Computed values

LAK with a full core hole on r2SCAN geometries run on amorphous InGaZnO4 (a-InGaZnO4), O atom (of a hydroxyl; neighbours Ga at 1.87 Å (which has 5 O), In at 2.10 Å (6 O); H at 0.995 Å; 1.0 Å from the defect) at interstitial H (charge +1; as a hydroxyl; nearest metals Ga at 2.3 Å, In at 2.6 Å, Ga at 2.6 Å, Zn at 2.7 Å and Ga at 2.9 Å), 1 eV broadening, energy scale calibrated to ZnO's measured peak (remark: not checked against measurements; a learned potential made the glass) finished: absorption cross-section at the only O K-edge peak = 1.50 Mb